First-principles data

Q: What does PET-OMat-S (machine-learned potential) give for SnGeSi3 (space group Imm2) (remark: without LO-TO splitting)?
A: The highest phonon wavenumber at q = 0 (without LO–TO splitting) is 451 cm^-1.

Task: estimate the GGA-PBEsol result for orthorhombic Co2MnB4 (space group Immm, orthorhombic) (magnetic moments in a 90° spiral).
Answer: lattice parameter a 2.899 Å, cell length b 2.951 Å, length of lattice vector c 12.21 Å, crystallographic density D_x 6.870 g/cm3 and average nearest-neighbor distance ⟨d_NN⟩ 1.886 Å

Q: What does GGA-PBEsol give for trigonal ordered Pb2SnSe2.5Te0.5 (space group P3m1, trigonal) (sheared by +1.2% between the [1-100] and [11-20] axes)?
A: The average nearest-neighbor distance ⟨d_NN⟩ is 3.014 Å, the shortest bond length from Sn to its first coordination sphere is 2.965 Å and the distance from Sn to its farthest first-shell neighbor is 3.028 Å.

Task: estimate the TPSSh result for cubic MnUBa2O6 (space group Fm-3m, cubic).
Answer: maximum atom-resolved spin moment 4.344 Bohr magnetons

Task: estimate the PET-OMAD-S (machine-learned potential) result for monoclinic CoSi (space group C2/m, monoclinic).
Answer: volume per atom 11.4 Å³/atom

Q: What does r2SCAN+D3(BJ) give for monoclinic C6N6O3 (space group P2_1/c, monoclinic) (P = 2 GPa)?
A: The distance from N to its farthest first-shell neighbor is 1.374 Å and the (V − V_0)/V_0 is -11.24 %.

Task: estimate the HSE result for orthorhombic AlCdNO (space group Pmc2_1, orthorhombic).
Answer: crystallographic density D_x 5.502 g/cm3, average nearest-neighbor distance ⟨d_NN⟩ 1.923 Å, lattice parameter a 3.222 Å, cell length b 5.999 Å, length of lattice vector c 5.291 Å and average distance from the Cd site to its 4 nearest neighbors 2.261 Å

Task: estimate the PET-OMat-S (machine-learned potential) result for monoclinic SnBi4Se4 (space group C2/m, monoclinic).
Answer: min. optical phonon freq. at Γ (imag. as negative) -43.43 cm^-1

Task: estimate the GGA-PBEsol result for trigonal Zr2N2Te (space group P-3m1, trigonal).
Answer: formation enthalpy -1.56 eV per atom

Task: estimate the RS-DDH result for monoclinic C18H19Cl2FeN6O3S2 (space group Cc, monoclinic).
Answer: magnetization M 0.10 μB/atom

Q: What does r²SCAN give for trigonal Mn3Fe7 (space group P3m1, trigonal) (remark: doubtful: the cells may be in different spin or electronic states, so their differences needn't come from the stated change)?
A: The formation enthalpy is 0.60 eV per atom.

Q: What does HSE give for NaSrSb (space group P63/mmc) (+1% uniaxial strain along [1-100])?
A: The lattice parameter a is 5.683 Å, the length of lattice vector c is 6.906 Å, the crystallographic density D_x is 4.032 g/cm3, the average nearest-neighbor distance ⟨d_NN⟩ is 3.326 Å, the shortest bond length from Sb to its first coordination sphere is 3.263 Å and the distance from Sb to its farthest first-shell neighbor is 3.752 Å.

Q: What does HSE give for rhombohedral GaCr2N (space group R3m, rhombohedral) (ISPIN = 1)?
A: The calculated bandgap is 0.00 eV.

Task: estimate the MACE-MPA-0 (machine-learned potential) result for tetragonal InMnNb2 (space group P4/mmm, tetragonal) (-1.5% (001) biaxial strain, out-of-plane dimension fixed).
Answer: strain energy per atom 8.208 meV per atom and average in-plane stress (σ_xx + σ_yy)/2 (tensile > 0) -5.215 GPa

Task: estimate the vdW-DF-cx result for Cu3Au-type Pt3Cr.
Answer: density of states within about 0.2 eV of the Fermi energy 1.214 states/eV per atom, average v_F 2.949 10⁵ m/s, spin polarisation near the Fermi level 57.54 %, G_VRH 110.5 GPa, isotropic Young's modulus in the Voigt–Reuss–Hill (VRH) scheme 291.2 GPa and c11 372.5 GPa

Task: estimate the r2SCAN+D3(BJ) result for cubic C4H12Br4FeP (space group F-43m, cubic) (ε_biax = +2% in the (001) plane) (remark: without LO-TO splitting).
Answer: highest phonon wavenumber at q = 0 (without LO–TO splitting) 3136 cm^-1

Task: estimate the DFT-LDA result for cubic PbNiLuLi (space group F-43m, cubic) (ε_biax = +0.5% in the (001) plane) (remark: doubtful: the gap is so narrow that the bands may be inverted).
Answer: directional harmonic mean hole mass ⟨1/m_h*⟩⁻¹ 0.226 m₀

Q: What does r2SCAN+rVV10 give for monoclinic Zr2HfS3Se3 (space group Cm, monoclinic) (ε_biax = +0.8% in the (001) plane)?
A: The calculated E_g^dir is 1.182 eV.

Q: What does SevenNet-l3i5 (machine-learned potential) give for trigonal Al3Cu2Ru (space group P-3m1, trigonal)?
A: The formation enthalpy is -0.44 eV per atom.

Task: estimate the PET-MAD-S 1.6 (machine-learned potential) result for SrMgPd2Zn (space group I-4m2).
Answer: B_0 65 GPa

Q: What does HSE06+D3 give for orthorhombic CHN?
A: The calculated E_g^dir is 8.594 eV and the directional harmonic mean hole mass ⟨1/m_h*⟩⁻¹ is 2.845 m₀.

Q: What does GGA-PBEsol give for monoclinic Pt2PdCo2 (space group C2/m, monoclinic) (fixed Co2PdNi2 cell)?
A: The density of states within about 0.2 eV of the Fermi energy is 1.022 states/eV per atom, the spin polarisation near the Fermi level is -26.05 % and the maximum atom-resolved spin moment is 1.640 Bohr magnetons.

Task: estimate the RS-DDH result for tetragonal In2Ca3O6 (space group I4/mmm, tetragonal) (P = 6 GPa).
Answer: onset energy of strong light absorption (abs. coeff. 10/μm) 4.910 eV, 589 nm reflectivity 8.924 %, optical constant n at 589 nm 1.852, extinction coefficient k at 589 nm 0.000, optical constant n at 193 nm 2.156 and extinction coefficient k at 193 nm 0.239

Task: estimate the HSE result for monoclinic TiWCa2O6 (space group C2/m, monoclinic).
Answer: density of states within about 0.2 eV of the Fermi energy 0.284 states/eV per atom, G_VRH 81.71 GPa, isotropic Young's modulus in the Voigt–Reuss–Hill (VRH) scheme 215.1 GPa, Poisson's ratio from the Hill-averaged bulk and shear moduli 0.316, longitudinal acoustic velocity (polycrystalline average) 7.193 km/s and aggregate shear-wave velocity V_S 3.730 km/s

Q: What does HSE give for tetragonal Rh4Ir (space group I4/m, tetragonal)?
A: The density of states within about 0.2 eV of the Fermi energy is 0.923 states/eV per atom.

Task: estimate the PET-OMat-S (machine-learned potential) result for ZrRuZn5 (space group P4/mmm).
Answer: G_VRH 35.95 GPa, isotropic Young's modulus in the Voigt–Reuss–Hill (VRH) scheme 95.94 GPa, c11 164.2 GPa, c12 27.77 GPa, c13 89.68 GPa and c33 137.5 GPa

Task: estimate the r2SCAN+D3(BJ)-ATM result for monoclinic C8H8BrNO2 (space group P2_1, monoclinic).
Answer: calculated bandgap 2.63 eV

Q: What does r2SCAN+D3(BJ) give for AgAlSe2 (space group P-4m2) (+3% biaxial strain in the (001) plane, other dimensions held)?
A: The calculated bandgap is 1.12 eV.
In experiments on unstrained AgAlSe2 (chalcopyrite, I-42d), the band gap is 2.55 eV.

Q: What does r2SCAN-L give for orthorhombic PtRuTa2 (space group Cmmm, orthorhombic) (uniaxial strain ε = -1.6% along [001])?
A: The calculated bandgap is 0.00 eV.

Q: What does DFT-LDA give for trigonal NbWSeTe3 (space group P3m1, trigonal) (sheared by +2.25% between the [1-100] and [11-20] axes)?
A: The density of states within about 0.4 eV of the Fermi energy is 0.492 states/eV per atom.

Q: What does HSE give for paramontroseite VO2?
A: The magnetization M is 0.33 μB/atom.

Task: estimate the MACE-MPA-0 (machine-learned potential) result for Cu2CdGeSe2Te2 (space group C2) (-2.4% biaxial strain in the (010) plane).
Answer: strain energy per atom 4.642 meV per atom and average in-plane stress (σ_xx + σ_yy)/2 (tensile > 0) -1.174 GPa